Computed values

According to MACE-MPA-0 (machine-learned potential), cubic YbPdAg<sub>4</sub> [F-43m, #216] has a volume per atom of 20 Å^3/atom.
At the SevenNet-l3i5 (machine-learned potential) level, orthorhombic MgZn<sub>2</sub>O<sub>3</sub> [Immm, #71] shows a volume per atom of 10 Å^3/atom.